{"compound": "a-InGaZnO₄ (cooling rate 270 K/ps)", "system": "random O atom, no defects introduced", "method": "LAK with a full core hole on r2SCAN geometries", "remark": "such values missed their lab check; a learned potential made the glass", "arithmetic mean of the oxygen K-edge onsets of 64 sites (defined at 0.25 Mb, 1 eV spectral broadening, energy axis calibrated with the measured ZnO peak) [eV]": 531.93, "onset energy E_onset of the O K absorption edge at 0.25 Mb (smallest of 64 site values, 1 eV broadening, calibrated against the measured ZnO peak) [eV]": 530.57, "highest O K-edge XAS onset energy among 64 sites (at a cross section of 0.25 Mb, broadened by 1 eV, aligned to the experimental ZnO peak) [eV]": 532.70, "1σ scatter of the O K-edge XAS onset over 64 sites [eV]": 0.46, "photon energy at which the O K-edge cross-section first reaches 0.25 Mb, averaged over the 3 sites bonded to 2 Ga and 1 Zn (1 eV broadening, calibrated to the measured ZnO peak) [eV]": 532.40, "photon energy at which the O K-edge absorption cross-section rises to 0.25 Mb (mean of the 4 sites where the absorber is bonded to 3 Ga, 1 eV broadening, calibrated on the experimental ZnO peak) [eV]": 532.50}
{"compound": "a-InZnO (In:Zn = 1:5)", "system": "O atom (neighbours Zn at 1.97 Å (which has 4 O), Zn at 2.01 Å (4 O), Zn at 2.01 Å (4 O), Zn at 2.10 Å (4 O); 2.02 Å from the defect) at an O vacancy (charge +2; the missing O was bonded to 4 Zn; nearest metals Zn at 1.9 Å, Zn at 2.0 Å, Zn at 2.1 Å, Zn at 2.9 Å and Zn at 3.3 Å), broadening of 1 eV, energy axis shifted so the ZnO peak matches experiment", "method": "r2SCAN with a full core hole", "remark": "such values missed their lab check; a learned potential made the glass", "X-ray absorption onset E_onset at the O K edge (0.25 Mb criterion) [eV]": 531.96, "absorption-weighted mean photon energy ⟨E⟩ at the O K edge from 528 to 548 eV [eV]": 538.44, "1st peak energy in O K-XANES (of 2 peaks) [eV]": 534.6, "O K-edge absorption peak energy (2nd of 2 peaks) [eV]": 547.2}